Q: What does PET-OMAD-S (machine-learned potential) give for the Mo-Ru-Ir-Al compound Mo2RuIr5Al4 [No. 139]?
A: The polycrystalline transverse sound velocity is 3.178 km s⁻¹ and the Debye temperature ΘD from the average sound velocity is 440.1 K.